Task: estimate the r2SCAN result for Ag5Au3 in #65.
Answer: density of states at the Fermi energy 0.24 per eV per atom

Task: estimate the r2SCAN result for ScPd6In in #123.
Answer: density of states at the Fermi energy 0.68 per eV per atom

Task: estimate the r2SCAN result for BaRu2Si2 in #70.
Answer: density of states at the Fermi energy 0.24 per eV per atom

Task: estimate the r2SCAN result for La4B4Cl5 in C2/m.
Answer: density of states at the Fermi energy 0.067 per eV per atom

Q: What does r2SCAN+rVV10 give for Tl2InPaTe4 in P2/m?
A: The density of states at the Fermi energy is 0.35 per eV per atom.

Task: estimate the r2SCAN result for TmFe4B in #191.
Answer: density of states at the Fermi energy 0.37 per eV per atom

Task: estimate the r2SCAN result for Zr3GaO in #63.
Answer: density of states at the Fermi energy 0.47 per eV per atom

Q: What does r2SCAN+rVV10 give for Ag2AsSe2S in #36?
A: The density of states at the Fermi energy is 0.27 per eV per atom.

Q: What does r2SCAN give for V3CoNi12 in P4/mmm?
A: The density of states at the Fermi energy is 0.68 per eV per atom.

Q: What does r2SCAN give for MgPt2 in I41/amd?
A: The density of states at the Fermi energy is 0.37 per eV per atom.

Q: What does r2SCAN give for Mo2Co3Ir3 in #38?
A: The density of states at the Fermi energy is 0.61 per eV per atom.

Task: estimate the r2SCAN result for PtAuGa in #44.
Answer: density of states at the Fermi energy 0.34 per eV per atom

Q: What does r2SCAN give for RhPtBi2 in P-3m1?
A: The density of states at the Fermi energy is 0.51 per eV per atom.

Task: estimate the r2SCAN+rVV10 result for Na3PaPu2Te6 in #12.
Answer: density of states at the Fermi energy 0.74 per eV per atom

Task: estimate the r2SCAN result for Ca3CuAl3Sn2 in P-62m.
Answer: density of states at the Fermi energy 0.25 per eV per atom

Task: estimate the r2SCAN result for Rh2InP in Pmmn.
Answer: density of states at the Fermi energy 0.28 per eV per atom

Task: estimate the r2SCAN result for Sr2Pt3 in #64.
Answer: density of states at the Fermi energy 0.26 per eV per atom

Task: estimate the r2SCAN result for Y5PtGa2 in #55.
Answer: density of states at the Fermi energy 0.64 per eV per atom

Q: What does r2SCAN give for Co3Ir5 in Cmmm?
A: The density of states at the Fermi energy is 0.89 per eV per atom.

Q: What does r2SCAN give for CaRuSi2 in #11?
A: The density of states at the Fermi energy is 0.37 per eV per atom.

Q: What does r2SCAN give for Na2U2HfS6 in #12?
A: The density of states at the Fermi energy is 0.071 per eV per atom.

Q: What does r2SCAN+rVV10 give for La4SbTeS2 in #74?
A: The density of states at the Fermi energy is 0.48 per eV per atom.

Q: What does r2SCAN give for La8Co3Zn2 in P2/m?
A: The density of states at the Fermi energy is 0.67 per eV per atom.

Q: What does r2SCAN give for MgAu2Al3 in #26?
A: The density of states at the Fermi energy is 0.25 per eV per atom.